Formula, Symmetry, System, Functional, Remark, Result, observed
W3Sr2K2O12, C222, -, hybrid DFT (HSE06), -, theoretical least direct gap 5.93 eV, -
Pd5Co7Lu2, I4/mmm, -, DFT (r2SCAN), the magnetic order is undecided, magnetic moment 0.95 μB/atom, -
GdOs2, P63/mmc, -, DFT (r2SCAN), -, largest atomic moment 7.10 μB; magnetisation 1.43 T; size of the spin polarisation at Fermi level 14 %; lead of parallel spins over the best other order 17 meV per magnetic atom, saturation moment per atom = 2.24 μB
Sb2TeSe2, R-3m, -, r2SCAN+D4, -, magnetic moment 0.00 μB/atom, -
Mg6Tb, R-3m, NM calculation, DFT-PBE, -, formation energy -0.03 eV/atom, -
AlIrLi2, F-43m, -, DFT-PBE, -, magnetic moment 0.00 μB/atom, -
MgH5B, I-4, -, DFT (r2SCAN), -, density 0.86 g/cm³; energy above competing phases 40 meV/atom; cohesive energy 3.01 eV/atom, -
ZrCuLa2O6, P2_1/c, -, DFT (r2SCAN), -, formation energy -3.14 eV/atom, -